First-principles data

Q: What does HSE06@PBE give for a neutral Si-on-Ge antisite (site 1 of 3) in Ge3Si3N8 (Pm) (28-atom cell)?
A: The calculated widest band gap in the vicinity of the Fermi level is 5.082 eV and the calculated E$_{gap}$ (HOMO-LUMO) is 5.082 eV.

Task: estimate the PET-MAD-S 1.6 (machine-learned potential) result for Ge substituting for Sb in Hf6NiSb2 (P31m) (1 in 6).
Answer: energy of substitution -0.09 eV